{"formula": "rhombohedral LaAlH6", "sg": "R-3m", "case": "temperature: 300, doping: 19", "xc": "r2SCAN", "electron conductivity effective mass at 300 K and a carrier concentration of 10¹⁹ cm⁻³ [m_0]": 0.46, "complexity factor at 300 K under 10¹⁹ cm⁻³ electron doping": 4.6, "peak thermoelectric power factor (PF) for electrons along the most favorable axis at 300 K with a constant relaxation time of 10 fs [μW/(cm K²)]": 21.7, "m*_cond (10¹⁹ holes/cm³, 300 K) [m_0]": 0.92, "Nv*K* (p-type, 10¹⁹ cm⁻³, 300 K)": 4.2, "peak thermoelectric power factor (PF) for holes along the most favourable axis at 300 K with a constant relaxation time of 10 fs [μW/(cm K²)]": 18.2}
{"formula": "rhombohedral AlGeTe3", "sg": "R-3", "case": "temperature: 300, doping: 19", "xc": "r2SCAN", "electron conductivity effective mass at 300 K and a carrier concentration of 10¹⁹ cm⁻³ [m_0]": 0.33, "complexity factor at 300 K under 10¹⁹ cm⁻³ electron doping": 7.0, "n-type PF_max (300 K, τ = 10 fs) [μW/(cm K²)]": 16.3, "peak thermoelectric power factor (PF) for electrons along the most favorable axis at 300 K with a constant relaxation time of 10 fs [μW/(cm K²)]": 23.2, "thermoelectric power factor (PF) anisotropy ratio, best/worst axis, with electron doping optimized for the best axis (T = 300 K)": 8.9, "m*_cond (10¹⁹ holes/cm³, 300 K) [m_0]": 0.44}